Computed values

compound & symmetry & functional & result \\
\hline
Y$_{2}$Ru$_{5}$Zn$_{5}$ & Pmmm & r2SCAN & ρλ figure of merit along the worst transport axis 17.8 ×10⁻¹⁶ Ω m²; spin polarisation of the current 6 % \\
TiRhGe & P-62m & r2SCAN & ρλ figure of merit along the worst transport axis 25.0 ×10⁻¹⁶ Ω m² \\
Nb2NiRh & P4/mmm & r2SCAN & ρλ figure of merit along the worst transport axis 7.12 ×10⁻¹⁶ Ω m² \\
Ti$_{11}$Ni$_{4}$Ga$_{9}$ & Cmmm & r2SCAN & ρλ figure of merit along the worst transport axis 63.8 ×10⁻¹⁶ Ω m²; spin polarisation of the current 7 % \\
Eu$_{2}$O$_{2}$Te & I4/mmm & r2SCAN & ρλ figure of merit along the worst transport axis 188 ×10⁻¹⁶ Ω m²; spin polarisation of the current -4 % \\
AgAu$_{12}$Zn$_{3}$ & P4/mmm & r2SCAN & ρλ figure of merit along the worst transport axis 11.1 ×10⁻¹⁶ Ω m² \\
LaScCu₂Sn₂ & P3̄m1, no. 164 & r2SCAN & ρλ figure of merit along the worst transport axis 52.8 ×10⁻¹⁶ Ω m² \\
NiRhAs$_{6}$ & C2/m & r2SCAN & ρλ figure of merit along the worst transport axis 41.5 ×10⁻¹⁶ Ω m² \\
Cu14AuSn & Amm2 & r2SCAN & ρλ figure of merit along the worst transport axis 10.2 ×10⁻¹⁶ Ω m² \\
LaMgSn & P6$_{3}$/mmc & r2SCAN & ρλ figure of merit along the worst transport axis 32.5 ×10⁻¹⁶ Ω m²; spin polarisation of the current 8 % \\
CrVSe$_{4}$ & P2/m & r²SCAN+rVV10 & ρλ figure of merit along the worst transport axis 40.1 ×10⁻¹⁶ Ω m²; spin polarisation of the current 0.0 % \\
Sc6FeRh5 & Immm & r2SCAN & ρλ figure of merit along the worst transport axis 25.9 ×10⁻¹⁶ Ω m² \\
PdCu$_{12}$Au$_{3}$ & P4/mmm & r2SCAN & ρλ figure of merit along the worst transport axis 13.3 ×10⁻¹⁶ Ω m² \\
Ba$_{3}$Ni$_{3}$Ga$_{8}$ & Immm & r2SCAN & ρλ figure of merit along the worst transport axis 32.7 ×10⁻¹⁶ Ω m² \\
Pd$_{2}$Au$_{8}$Zn & C2/m & r2SCAN & ρλ figure of merit along the worst transport axis 11.1 ×10⁻¹⁶ Ω m² \\
YNiCuAl & R3m & r2SCAN & ρλ figure of merit along the worst transport axis 15.4 ×10⁻¹⁶ Ω m² \\